DFT results

Pb$_{4}$GaTaO$_{8}$ in Cmmm, under an applied pressure of 2 GPa | r2SCAN | hole effective mass (harmonic mean over directions): 0.537 m₀
MgSnSeTe in P6$_{3}$mc, at the lattice parameters of CdSnSeTe | GLLB-SC | hole effective mass (harmonic mean over directions): 0.514 m₀